Relaxed structures from a DFT study of Nb on Pt's site at the 1/2⟨110⟩ 60° dislocation in Pt (Fm-3m)

They can include metastable forms and reference structures, such as a clean host or a free molecule. Learned potentials proposed many of the starting structures, and made any amorphous part.

The defect in the dipole's cell (NbPt629), relaxed in PBEsol with the first 432 atoms held:
630
Lattice="42.2779 0 -0.6929 1.1936 27.1104 0.6847 0 0 8.3149" pbc="T T T"
Pt 24.826 0.915 -0.37
Pt 29.762 0.766 -0.285
Pt 19.886 1.14 -0.294
Pt 26.504 3.087 -0.287
Pt 14.929 1.365 -0.198
Pt 28.166 5.28 -0.194
Pt 23.306 5.441 -0.23
Pt 25.012 7.633 -0.173
Pt 31.406 2.979 -0.138
Pt 41.211 3.319 -0.053
Pt 34.724 0.798 -0.013
Pt 39.685 1.034 0.012
Pt 36.293 3.096 -0.031
Pt 23.578 12.271 -0.046
Pt 20.491 14.74 0.061
Pt 22.11 16.962 0.119
Pt 6.497 8.136 0.16
Pt 23.827 19.183 0.162
Pt 19.104 19.406 0.208
Pt 25.807 21.382 0.175
Pt 20.867 21.591 0.25
Pt 27.601 23.53 0.167
Pt 29.29 25.69 0.233
Pt 3.283 10.302 0.276
Pt 22.611 23.738 0.27
Pt 24.325 25.874 0.278
Pt 1.832 7.935 0.397
Pt 19.376 26.111 0.375
Pt 3.902 3.552 0.641
Pt 0.425 5.613 0.55
Pt 34.325 25.638 0.584
Pt 2.385 1.282 0.67
Pt 5.384 5.79 0.67
Pt 7.409 1.505 0.841
Pt 42.799 23.824 0.782
Pt 39.347 25.862 0.753
Pt 27.291 0.828 1.023
Pt 22.359 1.022 1.047
Pt 17.409 1.259 1.143
Pt 24.053 3.176 1.091
Pt 12.444 1.446 1.191
Pt 28.954 3.017 1.151
Pt 19.124 3.394 1.151
Pt 9.064 3.68 1.159
Pt 25.738 5.352 1.16
Pt 20.866 5.542 1.173
Pt 15.929 5.752 1.247
Pt 22.625 7.728 1.214
Pt 32.248 0.738 1.261
Pt 33.849 3.011 1.324
Pt 14.135 3.605 1.255
Pt 10.762 5.854 1.346
Pt 17.899 7.949 1.26
Pt 13.284 8.148 1.343
Pt 24.306 9.941 1.27
Pt 19.616 10.17 1.302
Pt 37.2 0.908 1.405
Pt 42.171 1.156 1.377
Pt 38.747 3.204 1.353
Pt 8.763 8.133 1.436
Pt 14.958 10.408 1.369
Pt 21.236 12.392 1.36
Pt 16.558 12.638 1.411
Pt 22.828 14.614 1.423
Pt 2.049 26.11 1.411
Pt 7.009 26.345 1.436
Pt 10.299 10.499 1.458
Pt 11.866 12.784 1.473
Pt 18.149 14.861 1.467
Pt 13.451 15.044 1.499
Pt 8.742 15.061 1.545
Pt 19.773 17.083 1.526
Pt 15.062 17.283 1.539
Pt 10.327 17.362 1.539
Pt 7.154 19.589 1.536
Pt 3.893 21.74 1.505
Pt 8.726 21.892 1.52
Pt 5.439 24.047 1.453
Pt 5.625 10.413 1.583
Pt 7.17 12.741 1.56
Pt 4.032 14.919 1.631
Pt 5.595 17.263 1.58
Pt 21.477 19.298 1.577
Pt 2.381 19.417 1.591
Pt 16.719 19.502 1.596
Pt 11.931 19.631 1.558
Pt 23.322 21.483 1.603
Pt 13.566 21.857 1.617
Pt 25.098 23.625 1.606
Pt 10.327 24.161 1.561
Pt 26.805 25.769 1.621
Pt 4.186 8.041 1.68
Pt 18.426 21.693 1.653
Pt 20.14 23.853 1.695
Pt 15.229 24.049 1.711
Pt 31.791 25.648 1.723
Pt 21.849 25.993 1.715
Pt 11.971 26.372 1.709
Pt 16.908 26.219 1.792
Pt 2.878 5.714 1.933
Pt 1.406 3.435 2.005
Pt 4.893 1.414 2.082
Pt 36.84 25.73 2.113
Pt 41.839 25.987 2.124
Pt 6.46 3.672 2.175
Pt 24.826 0.915 2.402
Pt 29.762 0.766 2.487
Pt 19.886 1.14 2.478
Pt 9.943 1.492 2.474
Pt 26.504 3.087 2.484
Pt 21.594 3.28 2.498
Pt 23.306 5.441 2.541
Pt 14.929 1.365 2.573
Pt 31.406 2.979 2.634
Pt 16.637 3.508 2.587
Pt 28.166 5.28 2.577
Pt 18.411 5.65 2.59
Pt 8.079 5.824 2.644
Pt 25.012 7.633 2.599
Pt 20.252 7.835 2.617
Pt 36.293 3.096 2.741
Pt 41.211 3.319 2.719
Pt 11.615 3.668 2.662
Pt 13.394 5.828 2.683
Pt 15.576 8.061 2.684
Pt 21.955 10.049 2.667
Pt 17.285 10.295 2.717
Pt 23.578 12.271 2.726
Pt 34.724 0.798 2.759
Pt 39.685 1.034 2.783
Pt 11.017 8.177 2.773
Pt 12.629 10.482 2.798
Pt 18.898 12.518 2.77
Pt 14.214 12.732 2.826
Pt 20.491 14.74 2.833
Pt 2.986 23.939 2.84
Pt 4.534 26.236 2.789
Pt 6.497 8.136 2.932
Pt 7.97 10.47 2.898
Pt 9.519 12.784 2.899
Pt 15.803 14.967 2.87
Pt 11.096 15.078 2.904
Pt 22.11 16.962 2.891
Pt 17.423 17.193 2.923
Pt 7.96 17.331 2.938
Pt 12.695 17.344 2.923
Pt 23.827 19.183 2.934
Pt 4.767 19.512 2.939
Pt 9.541 19.634 2.925
Pt 25.807 21.382 2.947
Pt 1.466 21.637 2.916
Pt 6.312 21.83 2.886
Pt 11.142 21.902 2.95
Pt 27.601 23.53 2.939
Pt 7.883 24.131 2.87
Pt 9.486 26.403 2.935
Pt 3.283 10.302 3.048
Pt 4.817 12.664 3.001
Pt 6.387 15.004 2.968
Pt 3.231 17.173 3.01
Pt 19.104 19.406 2.98
Pt 14.325 19.58 2.967
Pt 20.867 21.591 3.021
Pt 15.994 21.783 3.035
Pt 22.611 23.738 3.042
Pt 12.779 24.121 3.044
Pt 29.29 25.69 3.004
Pt 24.325 25.874 3.05
Pt 17.681 23.958 3.103
Pt 19.376 26.111 3.147
Pt 1.832 7.935 3.169
Pt 14.443 26.308 3.173
Pt 0.425 5.613 3.322
Pt 2.385 1.282 3.441
Pt 3.902 3.552 3.412
Pt 5.385 5.79 3.442
Pt 34.325 25.638 3.356
Pt 39.347 25.862 3.524
Pt 7.409 1.505 3.613
Pt 42.799 23.824 3.553
Pt 27.291 0.828 3.794
Pt 22.359 1.022 3.818
Pt 17.409 1.259 3.915
Pt 28.954 3.017 3.923
Pt 24.053 3.176 3.863
Pt 19.124 3.394 3.923
Pt 9.064 3.68 3.931
Pt 25.738 5.352 3.931
Pt 20.866 5.543 3.944
Pt 32.248 0.738 4.032
Pt 12.444 1.446 3.963
Pt 14.135 3.605 4.027
Pt 15.929 5.752 4.018
Pt 22.625 7.728 3.986
Pt 17.9 7.949 4.032
Pt 24.306 9.941 4.042
Pt 42.171 1.156 4.149
Pt 33.849 3.011 4.096
Pt 38.747 3.204 4.125
Pt 10.763 5.854 4.118
Pt 13.284 8.148 4.114
Pt 19.616 10.17 4.074
Pt 14.958 10.408 4.14
Pt 21.236 12.392 4.132
Pt 37.2 0.908 4.177
Pt 8.763 8.133 4.208
Pt 10.299 10.499 4.23
Pt 16.558 12.638 4.183
Pt 11.866 12.784 4.245
Pt 22.828 14.614 4.195
Pt 18.149 14.861 4.239
Pt 5.439 24.047 4.225
Pt 2.049 26.11 4.182
Pt 7.009 26.345 4.208
Pt 7.17 12.741 4.331
Pt 13.451 15.044 4.271
Pt 8.742 15.061 4.316
Pt 19.773 17.083 4.298
Pt 15.062 17.283 4.311
Pt 10.327 17.362 4.311
Pt 21.477 19.298 4.349
Pt 7.153 19.589 4.308
Pt 11.931 19.631 4.33
Pt 3.893 21.74 4.277
Pt 8.726 21.892 4.292
Pt 10.327 24.161 4.332
Pt 5.625 10.413 4.355
Pt 4.032 14.919 4.403
Pt 5.595 17.263 4.352
Pt 2.381 19.417 4.362
Pt 16.719 19.502 4.367
Pt 23.322 21.483 4.375
Pt 18.426 21.693 4.425
Pt 13.566 21.857 4.389
Pt 25.097 23.625 4.377
Pt 26.805 25.769 4.392
Pt 4.186 8.041 4.452
Pt 20.14 23.853 4.467
Pt 15.229 24.049 4.482
Pt 31.791 25.648 4.495
Pt 21.849 25.992 4.487
Pt 11.971 26.372 4.48
Pt 16.908 26.219 4.564
Pt 2.878 5.714 4.705
Pt 1.406 3.435 4.777
Pt 4.894 1.414 4.854
Pt 6.46 3.672 4.947
Pt 36.84 25.729 4.884
Pt 41.839 25.987 4.895
Pt 24.826 0.915 5.174
Pt 19.886 1.14 5.25
Pt 9.943 1.492 5.246
Pt 29.762 0.766 5.259
Pt 14.929 1.365 5.345
Pt 26.504 3.087 5.256
Pt 21.594 3.28 5.27
Pt 28.166 5.28 5.349
Pt 23.306 5.441 5.313
Pt 31.406 2.979 5.406
Pt 16.638 3.508 5.359
Pt 11.615 3.668 5.433
Pt 18.412 5.65 5.362
Pt 8.079 5.824 5.416
Pt 25.012 7.633 5.37
Pt 20.252 7.835 5.389
Pt 21.955 10.049 5.439
Pt 34.724 0.798 5.53
Pt 36.293 3.096 5.513
Pt 41.211 3.319 5.491
Pt 13.394 5.828 5.455
Pt 15.576 8.061 5.456
Pt 11.017 8.177 5.545
Pt 17.285 10.295 5.489
Pt 23.578 12.271 5.498
Pt 18.898 12.518 5.542
Pt 39.685 1.034 5.555
Pt 12.629 10.482 5.569
Pt 14.214 12.732 5.597
Pt 20.491 14.74 5.604
Pt 15.803 14.967 5.641
Pt 2.986 23.939 5.612
Pt 7.883 24.131 5.642
Pt 4.534 26.236 5.56
Pt 6.497 8.136 5.703
Pt 7.97 10.47 5.67
Pt 9.519 12.784 5.67
Pt 6.387 15.004 5.739
Pt 11.096 15.078 5.675
Pt 22.11 16.962 5.663
Pt 17.423 17.193 5.695
Pt 7.96 17.331 5.71
Pt 12.695 17.344 5.695
Pt 23.827 19.183 5.705
Pt 4.767 19.512 5.711
Pt 9.541 19.634 5.697
Pt 14.325 19.58 5.739
Pt 25.806 21.382 5.718
Pt 1.465 21.637 5.688
Pt 6.312 21.83 5.658
Pt 11.142 21.902 5.722
Pt 27.6 23.529 5.711
Pt 9.486 26.403 5.706
Pt 3.283 10.302 5.819
Pt 4.817 12.664 5.772
Pt 3.231 17.173 5.782
Pt 19.104 19.406 5.751
Pt 20.867 21.591 5.793
Pt 15.994 21.783 5.807
Pt 22.61 23.738 5.813
Pt 12.779 24.121 5.815
Pt 29.29 25.69 5.776
Pt 24.325 25.874 5.822
Pt 1.832 7.935 5.94
Pt 17.68 23.958 5.875
Pt 19.376 26.111 5.919
Pt 14.443 26.308 5.944
Pt 0.425 5.613 6.093
Pt 34.325 25.638 6.127
Pt 2.385 1.282 6.213
Pt 3.902 3.552 6.184
Pt 5.385 5.79 6.213
Pt 42.799 23.824 6.325
Pt 39.347 25.862 6.296
Pt 7.409 1.505 6.384
Pt 27.291 0.828 6.566
Pt 22.359 1.022 6.59
Pt 24.053 3.176 6.634
Pt 17.409 1.259 6.687
Pt 12.444 1.446 6.735
Pt 28.954 3.017 6.695
Pt 19.124 3.394 6.695
Pt 9.064 3.68 6.702
Pt 25.738 5.352 6.703
Pt 20.866 5.543 6.716
Pt 32.248 0.738 6.804
Pt 14.135 3.605 6.798
Pt 15.929 5.752 6.79
Pt 22.625 7.728 6.758
Pt 17.9 7.949 6.803
Pt 24.306 9.941 6.814
Pt 19.616 10.17 6.846
Pt 37.2 0.908 6.948
Pt 42.171 1.156 6.921
Pt 33.849 3.011 6.867
Pt 38.747 3.204 6.897
Pt 10.762 5.854 6.889
Pt 13.284 8.148 6.886
Pt 14.958 10.408 6.912
Pt 21.236 12.392 6.904
Pt 8.763 8.133 6.98
Pt 10.299 10.499 7.002
Pt 16.558 12.638 6.954
Pt 11.866 12.784 7.017
Pt 22.828 14.614 6.966
Pt 18.149 14.861 7.011
Pt 13.451 15.044 7.042
Pt 3.893 21.74 7.048
Pt 5.439 24.047 6.996
Pt 2.049 26.11 6.954
Pt 7.009 26.345 6.979
Pt 5.625 10.413 7.126
Pt 7.17 12.741 7.103
Pt 8.742 15.061 7.088
Pt 19.773 17.083 7.07
Pt 5.595 17.263 7.123
Pt 15.062 17.283 7.083
Pt 10.327 17.362 7.083
Pt 21.477 19.298 7.12
Pt 2.381 19.417 7.134
Pt 16.719 19.502 7.139
Pt 7.153 19.589 7.08
Pt 11.931 19.631 7.101
Pt 23.322 21.483 7.147
Pt 8.726 21.892 7.063
Pt 25.097 23.625 7.149
Pt 10.327 24.161 7.104
Pt 4.186 8.041 7.224
Pt 4.032 14.919 7.174
Pt 18.426 21.693 7.196
Pt 13.566 21.857 7.16
Pt 20.14 23.853 7.239
Pt 26.805 25.769 7.164
Pt 15.229 24.049 7.254
Pt 31.791 25.648 7.266
Pt 21.849 25.992 7.259
Pt 16.908 26.219 7.336
Pt 11.971 26.372 7.252
Pt 1.406 3.435 7.549
Pt 2.878 5.714 7.477
Pt 4.893 1.414 7.625
Pt 6.46 3.672 7.718
Pt 36.84 25.729 7.656
Pt 41.839 25.987 7.667
Pt 9.943 1.492 8.018
Pt 21.594 3.28 8.042
Pt 16.637 3.508 8.131
Pt 18.411 5.65 8.134
Pt 11.615 3.668 8.205
Pt 8.079 5.824 8.187
Pt 13.393 5.828 8.227
Pt 20.252 7.835 8.16
Pt 15.576 8.061 8.227
Pt 21.955 10.049 8.211
Pt 11.017 8.177 8.317
Pt 17.285 10.295 8.261
Pt 12.629 10.482 8.341
Pt 18.898 12.518 8.314
Pt 4.533 26.236 8.332
Pt 7.97 10.47 8.442
Pt 14.214 12.732 8.369
Pt 9.519 12.784 8.442
Pt 15.803 14.967 8.413
Pt 11.096 15.078 8.447
Pt 6.312 21.83 8.429
Pt 2.986 23.939 8.384
Pt 7.883 24.131 8.414
Pt 4.817 12.664 8.544
Pt 6.387 15.004 8.511
Pt 17.423 17.193 8.467
Pt 7.96 17.331 8.482
Pt 12.695 17.344 8.467
Pt 4.767 19.512 8.483
Pt 9.541 19.634 8.468
Pt 14.325 19.58 8.511
Pt 1.465 21.637 8.46
Pt 11.142 21.902 8.493
Pt 9.485 26.403 8.478
Pt 3.231 17.173 8.554
Pt 15.994 21.783 8.578
Pt 17.68 23.958 8.647
Pt 12.779 24.121 8.587
Pt 14.443 26.308 8.716
Pt 40.858 10.074 -0.261
Pt 42.401 12.442 -0.333
Pt 39.257 14.581 -0.255
Pt 39.349 7.724 -0.167
Pt 36.135 9.893 -0.156
Pt 37.711 12.215 -0.205
Pt 33.006 5.254 -0.097
Pt 37.838 5.403 -0.082
Pt 29.795 7.5 -0.135
Pt 34.576 7.565 -0.113
Pt 31.4 9.776 -0.116
Pt 26.669 9.853 -0.117
Pt 28.282 12.095 -0.076
Pt 33.003 12.12 -0.122
Pt 29.862 14.359 -0.051
Nb 34.552 14.413 -0.132
Pt 25.166 14.496 0.011
Pt 31.417 16.65 -0.039
Pt 32.96 18.995 -0.021
Pt 26.765 16.726 0.052
Pt 28.439 18.987 0.077
Pt 30.986 21.286 0.075
Pt 32.675 23.462 0.27
Pt 36.347 21.348 0.761
Pt 37.829 23.592 0.783
Pt 41.308 21.531 0.872
Pt 39.896 19.208 1.022
Pt 40.054 12.33 1.122
Pt 41.611 14.702 1.061
Pt 38.437 16.837 1.144
Pt 30.592 5.236 1.246
Pt 27.404 7.557 1.228
Pt 41.733 7.829 1.163
Pt 38.498 9.966 1.189
Pt 35.343 12.168 1.22
Pt 36.896 14.471 1.19
Pt 35.418 5.315 1.307
Pt 40.267 5.505 1.277
Pt 32.191 7.513 1.269
Pt 36.963 7.63 1.254
Pt 29.037 9.794 1.272
Pt 33.773 9.831 1.255
Pt 30.638 12.069 1.29
Pt 25.926 12.166 1.323
Pt 32.223 14.361 1.28
Pt 33.762 16.647 1.281
Pt 35.229 18.994 1.256
Pt 27.508 14.404 1.368
Pt 29.093 16.655 1.396
Pt 30.705 18.964 1.419
Pt 24.438 16.839 1.475
Pt 26.148 19.073 1.507
Pt 28.346 21.309 1.508
Pt 30.121 23.472 1.533
Pt 33.658 21.317 1.562
Pt 0.936 10.184 1.744
Pt 2.469 12.556 1.679
Pt 0.867 17.071 1.683
Pt 35.275 23.471 2.024
Pt 40.326 23.709 2.187
Pt 42.272 19.315 2.337
Pt 38.855 21.428 2.259
Pt 42.402 12.442 2.439
Pt 40.792 16.959 2.449
Pt 40.858 10.073 2.512
Pt 39.279 14.587 2.526
Pt 37.541 19.101 2.506
Pt 29.801 7.509 2.636
Pt 39.349 7.721 2.604
Pt 36.139 9.867 2.623
Pt 37.698 12.223 2.569
Pt 34.561 14.401 2.605
Pt 36.106 16.733 2.616
Pt 33.006 5.253 2.674
Pt 37.84 5.396 2.687
Pt 34.578 7.556 2.657
Pt 31.405 9.782 2.655
Pt 26.669 9.852 2.654
Pt 28.275 12.095 2.696
Pt 32.985 12.082 2.657
Pt 29.844 14.356 2.729
Pt 31.428 16.638 2.73
Pt 25.161 14.496 2.78
Pt 26.763 16.728 2.823
Pt 28.437 18.989 2.848
Pt 32.953 19.02 2.759
Pt 30.979 21.289 2.847
Pt 32.673 23.463 3.041
Pt 1.686 14.816 3.074
Pt 36.358 21.351 3.531
Pt 41.306 21.53 3.643
Pt 37.836 23.592 3.553
Pt 41.636 14.705 3.834
Pt 39.896 19.207 3.794
Pt 41.733 7.828 3.935
Pt 40.054 12.328 3.891
Pt 38.448 16.839 3.916
Pt 30.59 5.238 4.016
Pt 40.267 5.505 4.049
Pt 32.191 7.51 4.041
Pt 27.406 7.557 3.999
Pt 36.969 7.605 4.028
Pt 29.035 9.794 4.043
Pt 33.773 9.812 4.029
Pt 38.498 9.963 3.958
Pt 35.341 12.144 4.003
Pt 36.906 14.479 3.974
Pt 35.223 19.011 4.028
Pt 35.415 5.308 4.08
Pt 30.627 12.066 4.063
Pt 25.922 12.163 4.096
Pt 27.485 14.406 4.141
Pt 32.209 14.358 4.062
Pt 33.758 16.671 4.062
Pt 29.093 16.656 4.165
Pt 24.439 16.839 4.247
Pt 30.698 18.965 4.188
Pt 26.148 19.073 4.28
Pt 28.346 21.309 4.281
Pt 33.683 21.336 4.335
Pt 30.12 23.471 4.306
Pt 0.936 10.184 4.516
Pt 2.469 12.557 4.451
Pt 0.872 17.074 4.456
Pt 35.287 23.476 4.797
Pt 38.854 21.427 5.033
Pt 40.326 23.708 4.96
Pt 42.272 19.313 5.11
Pt 42.402 12.441 5.211
Pt 40.792 16.956 5.222
Pt 40.859 10.072 5.282
Pt 37.696 12.225 5.341
Pt 39.275 14.585 5.279
Pt 37.54 19.099 5.278
Pt 33.005 5.253 5.447
Pt 29.801 7.509 5.409
Pt 34.578 7.556 5.431
Pt 39.35 7.721 5.377
Pt 31.405 9.782 5.428
Pt 26.669 9.852 5.427
Pt 36.139 9.868 5.38
Pt 32.983 12.083 5.417
Pt 34.549 14.408 5.441
Pt 36.105 16.732 5.375
Pt 37.839 5.397 5.463
Pt 28.275 12.095 5.467
Pt 29.843 14.357 5.483
Pt 31.428 16.645 5.503
Pt 32.95 19.036 5.518
Pt 25.162 14.497 5.557
Pt 26.764 16.728 5.596
Pt 28.437 18.989 5.62
Pt 30.986 21.291 5.617
Pt 32.677 23.462 5.814
Pt 1.686 14.815 5.851
Pt 36.348 21.342 6.307
Pt 37.83 23.591 6.325
Pt 41.308 21.53 6.413
Pt 41.612 14.701 6.607
Pt 39.894 19.206 6.566
Pt 41.733 7.829 6.707
Pt 38.499 9.965 6.726
Pt 40.053 12.329 6.66
Pt 38.437 16.834 6.691
Pt 30.591 5.236 6.788
Pt 40.267 5.506 6.821
Pt 32.19 7.513 6.814
Pt 27.404 7.556 6.77
Pt 36.962 7.631 6.8
Pt 29.037 9.794 6.815
Pt 33.772 9.83 6.802
Pt 30.637 12.069 6.835
Pt 35.338 12.172 6.787
Pt 32.219 14.365 6.847
Pt 36.891 14.473 6.757
Pt 33.76 16.651 6.839
Pt 35.226 18.986 6.798
Pt 35.417 5.315 6.852
Pt 25.926 12.167 6.868
Pt 27.509 14.404 6.913
Pt 29.093 16.655 6.934
Pt 24.439 16.839 7.019
Pt 30.704 18.968 6.959
Pt 26.149 19.073 7.052
Pt 28.347 21.308 7.053
Pt 33.662 21.314 7.108
Pt 30.121 23.471 7.077
Pt 2.469 12.556 7.223
Pt 0.868 17.07 7.228
Pt 0.936 10.183 7.288
Pt 35.277 23.469 7.568
Pt 40.328 23.711 7.73
Pt 38.863 21.441 7.802
Pt 42.271 19.313 7.881
Pt 40.786 16.956 7.993
Pt 37.545 19.115 8.049
Pt 36.091 16.698 8.155
Pt 1.681 14.814 8.62
